compound  symmetry  system  functional  result
CrO(AsO₄)  Cc, No. 9  element: Li  r2SCAN+U  average binding energy Eb of Li in the voids of the host lattice 3.44 eV/atom; V_avg for Li intercalation 3.44 V; volumetric strain ΔV/V0 due to filling with Li 5.2 %; lithium atoms accommodated per host formula unit 1; energy above competing phases after full Li insertion 148 meV/atom
MnV₂O₇  P2₁/c, No. 14  element: Li  r2SCAN+U  average binding energy Eb of Li in the voids of the host lattice 3.51 eV/atom; V_avg for Li intercalation 3.51 V; volumetric strain ΔV/V0 due to filling with Li 11.3 %; lithium atoms accommodated per host formula unit 2; energy above competing phases after full Li insertion 46 meV/atom
CoAsO₄  Cmcm, No. 63  element: Li  r2SCAN+U  average binding energy Eb of Li in the voids of the host lattice 4.26 eV/atom; V_avg for Li intercalation 4.26 V; volumetric strain ΔV/V0 due to filling with Li 8.4 %; lithium atoms accommodated per host formula unit 1; energy above competing phases after full Li insertion -3 meV/atom
SrMnIrO₆  P312, No. 149  element: Li  r2SCAN+U  average binding energy Eb of Li in the voids of the host lattice 3.00 eV/atom; V_avg for Li intercalation 3.00 V; volumetric strain ΔV/V0 due to filling with Li 5.3 %; energy above competing phases after full Li insertion 53 meV/atom; mean potential for lithium intercalation 3.00 V
GdVWO₆  P2₁, No. 4  element: Li  r2SCAN meta-GGA  average binding energy Eb of Li in the voids of the host lattice 1.87 eV/atom; V_avg for Li intercalation 1.87 V; volumetric strain ΔV/V0 due to filling with Li 1.7 %; lithium atoms accommodated per host formula unit 1; energy above competing phases after full Li insertion 38 meV/atom
Co₂Al₃V₅O₂₀  Cmcm, No. 63  element: Li  r2SCANh  average binding energy Eb of Li in the voids of the host lattice 3.51 eV/atom; V_avg for Li intercalation 3.51 V; volumetric strain ΔV/V0 due to filling with Li 4.5 %; lithium atoms accommodated per host formula unit 1; calculated electronic band gap with the voids filled by Li atoms 1.21 eV; mean potential for lithium intercalation 3.51 V
NiF3  R-3  element: Li  r2SCAN+U  average binding energy Eb of Li in the voids of the host lattice 5.85 eV/atom; V_avg for Li intercalation 5.85 V; volumetric strain ΔV/V0 due to filling with Li 17.2 %; lithium atoms accommodated per host formula unit 1; energy above competing phases after full Li insertion 9 meV/atom